Computed values

With r2SCAN+U+rVV10, we obtain for rhombohedral SnHfMg2O6 (R3, rhombohedral) a mean atomic volume of 11.3 Å3/atom.